| Crystal | Space group | System | Functional | Remark | γ (relative to bulk and molecular H₂) [J/m^2] |
|---|---|---|---|---|---|
| ordered Sn₀.₂₅Si₀.₇₅ | P3m1 | (112̄0) facet, 10.0 Å film, hydrogen-capped | DFT (PBE) | doubtful: it includes the strain energy of another functional's geometry | 0.005 |
| 4H-SiC | P63mc | (10-10) surface, 10.7 Å film, hydrogen-capped | DFT-LDA | doubtful: it includes the strain energy of another functional's geometry | -0.305 |
| ordered Sn₀.₂₅Si₀.₂₅Ge₀.₅ | C2/m | (001) facet, 14.2 Å film, hydrogen-capped | DFT (PBE) | - | 0.504 |
| ordered Sn₀.₅Ge₀.₅ | F4̄3m | (110) facet, 8.6 Å film, hydrogen-capped | MACE-MPA-0 (machine-learned potential) | - | 0.374 |
| ordered Ge₀.₇₅Si₀.₂₅ | C2/m | (100) facet, 19.5 Å film, hydrogen-capped | vdW-DF | doubtful: it includes the strain energy of another functional's geometry | 0.308 |
| ordered Ge₀.₂₅Si₀.₇₅ | P2/m | (100) facet, 6.4 Å film, hydrogen-capped | DFT (PBE) | - | 0.185 |
| SiGe | C2/m | (001) surface, 6.7 Å film, hydrogen-capped | SevenNet-l3i5 (machine-learned potential) | - | 0.479 |
| Ge-IV | - | (110) facet, 4.9 Å film, hydrogen-capped | DFT-LDA | - | 0.256 |